Computed values

Q: What does GLLB-SC give for Zn6SSe3Te2 [P3m1] (at a pressure of 1.5 GPa)?
A: The hole conductivity effective mass (directional harmonic mean) is 0.274 m_0.

Q: What does GLLB-SC give for LiInPI [R3m] (at a pressure of 2 GPa) (remark: doubtful)?
A: The hole conductivity effective mass (directional harmonic mean) is 0.435 m_0.

Q: What does LDA give for NaHgAs3O6 [R3] (remark: doubtful)?
A: The hole conductivity effective mass (directional harmonic mean) is 1.018 m_0.

Task: estimate the PBE result for ScInO3 [R3c].
Answer: hole conductivity effective mass (directional harmonic mean) 1.802 m_0, Hill shear modulus 66.99 GPa, Young's modulus (Voigt–Reuss–Hill average) 176.3 GPa, C11 273.6 GPa and C12 137.5 GPa